Computed values

[DFT (r2SCAN)] NaLaTi2O6 (No. 31), neutral v_O (site 2 of 4), 40-atom supercell: largest displacement magnitude among host-lattice atoms = 0.157 Å
[HISS] InGa3AlN5 (Imm2), neutral In vacancy, 50-atom cell (remark: doubtful): calculated max. energy gap near EF = 1.280 eV
[DFT (LDA)] Cs4BeP2 (No. 166): calculated smallest direct gap = 1.136 eV
[DFT (LDA)] YbCu4Cd (No. 216), neutral Yb_Cd, 24-atom supercell (remark: doubtful): DOS near EF (about ±0.4 eV) = 0.421 states/eV per atom
[MS2] Fe2Si3 (P-3m1), neutral Si-on-Fe antisite, 30-atom cell: DOS near EF (about ±0.4 eV) = 0.421 states/eV per atom
[DFT (r2SCAN)] BaRh2GeP, (100)-oriented film, ca. 8 Å thick, outermost rhodium exchanged for cobalt: electron work function = 3.74 eV
[hybrid DFT (HSE06)] Tl2Te3 (No. 12), Br_Te (4-fold site), site fraction 1/18 (remark: doubtful: it includes the strain energy of another functional's geometry): energy of substitution = -0.38 eV
[hybrid DFT (HSE06)] Mn2B(010) slab (No. 70), 3.5 Å thick film: DOS near EF (about ±0.2 eV) = 0.303 states/eV per atom, spin polarisation near the Fermi level = -19.17 %, largest on-site spin moment = 3.735 Bohr magnetons
[DFT (r2SCAN)] Mg4Hf2Ti2P3N5 (No. 1): E_form = -1.15 eV/atom
[DFT-PBEsol] Rb2CaZn2Se3S (No. 8): E_form = -1.20 eV/atom
[DFT (r2SCAN)] AuCd2GaO4 (No. 39): E_form = -1.08 eV/atom
[DFT-PBEsol] MoRuNi, (010)-oriented film, ≈8-Å-thick layer, indices in the ordered crystal's lattice basis: DOS near EF (about ±0.2 eV) = 1.139 states/eV per atom
[DFT-PBEsol] hexagonal YH3O3, Sr_Y, site fraction 1/4 (remark: doubtful: the cell isn't fully relaxed): M_tot per cell = 0.708 Bohr magnetons, largest on-site spin moment = 0.028 Bohr magnetons
[DFT (r2SCAN)] SrIrCuO5(010) slab (No. 15), 9.4 Å thick film: E_surf = 1.15 J m⁻²
[rev-vdW-DF2] CuTeSe(110) slab (No. 198), 8.9 Å thick film: electron work function = 5.17 eV
[DFT (LDA)] AlB4P3As2 (No. 160), neutral Al_B (site 4 of 4), vs. pure elements, 70 atoms/cell (remark: doubtful: it includes the strain energy of another functional's geometry): energy of formation = -0.51 eV